Computed values

According to PBE, the (100) Pb4Se5Sn surface in I4/mmm, No. 139 (8.8 Å thick film) has an ionisation energy of 4.5 eV.

At the r2SCAN+D3(BJ) level, the (100) AsBeLi surface in P4/nmm, No. 129 (5.6 Å thick film) shows an ionisation energy of 4.4 eV.